DFT results

r2SCAN with semicore states run on amorphous indium gallium zinc oxide with an atomic ratio of In:Ga:Zn = 2:1:2, O atom (bonded to 2 In and 2 Zn at 1.95 to 2.20 Å), quenched sample no. 5, free of defects (remark: such values missed their lab check; a learned potential made the glass) finished: ¹⁷O quadrupolar coupling constant C_Q = 2.44 MHz
r2SCAN run on amorphous indium gallium zinc oxide with an atomic ratio of In:Ga:Zn = 4:1:1, O atom (bonded to 2 In and 1 Ga; to 3 In and 1 Ga without the defect; 2.44 Å from the defect) at an O vacancy (charge 0; the missing O was bonded to 2 In, 1 Ga and 1 Zn; nearest metals Zn at 1.7 Å, Ga at 2.0 Å, In at 2.4 Å, In at 2.6 Å and Ga at 3.2 Å) (remark: such values missed their lab check; a learned potential made the glass; the sign means little, as η is near 1) finished: ¹⁷O quadrupolar coupling constant C_Q = -3.42 MHz, EFG tensor asymmetry = 0.99
HSE06 on r2SCAN geometries run on amorphous InGaO_x (In/Ga = 2/1), O atom (bonded to 2 In and 1 Ga; 3.16 Å from the defect) at an O vacancy (charge 0; the missing O was bonded to 1 In and 2 Ga; nearest metals Ga at 1.7 Å, Ga at 2.0 Å, In at 2.4 Å, In at 2.9 Å and Ga at 3.7 Å) (remark: such values missed their lab check; a learned potential made the glass; it may ionize in a larger cell) finished: ¹⁷O quadrupolar coupling constant C_Q = 4.13 MHz
HSE06 on r2SCAN geometries run on amorphous In-Ga oxide (In:Ga = 1:5), O atom (bonded to 1 In and 2 Ga; to 1 In and 3 Ga without the defect; 3.66 Å from the defect) at interstitial H (charge -1; as H on metal; nearest metals Ga at 1.5 Å, Ga at 2.6 Å, Ga at 2.7 Å, In at 2.8 Å and Ga at 3.1 Å) (remark: such values missed their lab check; a learned potential made the glass; usually not the lowest form at this charge; includes a lasting rearrangement of the glass) finished: ¹⁷O quadrupolar coupling constant C_Q = 3.45 MHz
r2SCAN run on amorphous Ga-Zn oxide (Ga:Zn = 1:2), O atom (bonded to 1 Ga and 3 Zn; 3.56 Å from the defect) at an O vacancy with one H 4.0 Å away (charge -1; as H on metal; the missing O was bonded to 1 Ga and 2 Zn; the metals nearest to the vacant site are Zn at 1.4 Å, Zn at 1.7 Å, Ga at 2.1 Å, Ga at 3.1 Å and Zn at 3.2 Å) (remark: such values missed their lab check; a learned potential made the glass; metals trap two of the electrons, and in HSE06 such forms are almost never as stable as charge +1) finished: ¹⁷O quadrupolar coupling constant C_Q = 2.84 MHz, EFG tensor asymmetry = 0.84
LAK on r2SCAN geometries run on amorphous indium gallium zinc oxide with an atomic ratio of In:Ga:Zn = 1:1:2, O atom (bonded to 2 Ga and 1 Zn; 2.49 Å from the defect) at an O vacancy with one H 3.1 Å away (charge -1; as H on metal; the missing O was bonded to 2 Ga and 1 Zn; the metals nearest to the vacant site are In at 1.8 Å, Zn at 2.1 Å, Ga at 2.7 Å, In at 3.0 Å and Ga at 3.1 Å) (remark: such values missed their lab check; a learned potential made the glass; it may ionize in a larger cell; metals trap two of the electrons, and in HSE06 such forms are almost never as stable as charge +1) finished: ¹⁷O quadrupolar coupling constant C_Q = 5.60 MHz
LAK on r2SCAN geometries run on amorphous GaZnO_x (Ga/Zn = 5/1), O atom (bonded to 3 Ga; 2.51 Å from the defect) at an O vacancy with one H 2.8 Å away (charge -1; as H on metal; the missing O was bonded to 3 Ga; the metals nearest to the vacant site are Ga at 1.5 Å, Ga at 1.6 Å, Ga at 2.3 Å, Ga at 2.9 Å and Ga at 3.1 Å) (remark: such values missed their lab check; a learned potential made the glass; metals trap two of the electrons; the sign means little, as η is near 1) finished: ¹⁷O quadrupolar coupling constant C_Q = 4.74 MHz
HSE06 on r2SCAN geometries run on amorphous InZnO_x (In/Zn = 2/1), O atom (bonded to 2 In and 2 Zn; 2.87 Å from the defect) at interstitial H (charge +1; as a hydroxyl; nearest metals Zn at 2.4 Å, In at 2.8 Å, In at 2.8 Å, In at 2.9 Å and In at 3.2 Å) (remark: such values missed their lab check; a learned potential made the glass; the sign means little, as η is near 1) finished: ¹⁷O quadrupolar coupling constant C_Q = 1.88 MHz
HSE06 on r2SCAN geometries run on amorphous In-Zn oxide (In:Zn = 5:1), O atom (bonded to 4 In; 2.85 Å from the defect) at an O vacancy (charge +2; the missing O was bonded to 3 In; nearest metals In at 1.9 Å, In at 2.1 Å, In at 3.0 Å, In at 3.6 Å and In at 3.7 Å) (remark: such values missed their lab check; a learned potential made the glass; includes a lasting rearrangement of the glass) finished: ¹⁷O quadrupolar coupling constant C_Q = 3.18 MHz
r2SCAN run on amorphous indium gallium zinc oxide with an atomic ratio of In:Ga:Zn = 2:1:3, O atom (bonded to 1 In, 1 Ga and 2 Zn; 3.64 Å from the defect) at an O vacancy holding one H (charge -1; as H on metal; the missing O was bonded to 1 In and 3 Zn; nearest metals Zn at 2.0 Å, Zn at 2.2 Å, In at 2.2 Å, Zn at 2.4 Å and Zn at 3.2 Å) (remark: such values missed their lab check; a learned potential made the glass; it may ionize in a larger cell; metals trap two of the electrons, and in HSE06 such forms are almost never as stable as charge +1) finished: ¹⁷O quadrupolar coupling constant C_Q = -2.36 MHz, EFG tensor asymmetry = 0.27
r2SCAN run on amorphous indium gallium zinc oxide with an atomic ratio of In:Ga:Zn = 2:1:1, O atom (bonded to 1 In, 1 Ga and 1 Zn; 2.80 Å from the defect) at an O vacancy holding one H (charge +1; as H on metal; the missing O was bonded to 1 In and 2 Ga; nearest metals Ga at 1.7 Å, Ga at 2.2 Å, In at 2.3 Å, In at 3.0 Å and Zn at 3.4 Å) (remark: such values missed their lab check; a learned potential made the glass) finished: ¹⁷O quadrupolar coupling constant C_Q = 4.65 MHz, EFG tensor asymmetry = 0.65
LAK on r2SCAN geometries run on amorphous GaZnO_x (Ga/Zn = 1/1), O atom (bonded to 1 Ga and 2 Zn; 2.89 Å from the defect) at an O vacancy with one H 2.2 Å away (charge -1; as H on metal; the missing O was bonded to 2 Ga and 2 Zn; the metals nearest to the vacant site are Ga at 1.4 Å, Ga at 1.6 Å, Zn at 2.1 Å, Zn at 2.6 Å and Zn at 2.7 Å) (remark: such values missed their lab check; a learned potential made the glass; metals trap two of the electrons) finished: ¹⁷O quadrupolar coupling constant C_Q = -4.07 MHz